Computed values

When CoCp2 adsorbed on bare TiN(111), ending in Ti (not dissociated, surface concentration 1.08E14 cm-2) is calculated with vdW-DF2 (remark: partly dissociated, with a bond stretched by over 18%), the shortest Co_ads–Ti_surf bond distance is 2.33 Å.